Simulation summary

Compound, Symmetry, Method, Computed band gap [eV]
tetragonal CaCoSi, P4/nmm, r2SCAN+rVV10, 0.00
rhombohedral K3Ag3As2, R-3m, DD-r2SCANH with spin-orbit coupling, 1.84
LiRh6BP3, P-6m2, r2SCAN, 0.00
monoclinic Hg2Ge2O5, C2, DD-r2SCANH with spin-orbit coupling, 5.31
Rb2TlI2Br, P-3m1, HSE06, 4.09
trigonal YZrNbN3, P3m1, PBEsol, 0.00
K2Si4O9, P63/m, HSE06, 6.65
orthorhombic YThS4Br, Pmm2, HSE06, 3.03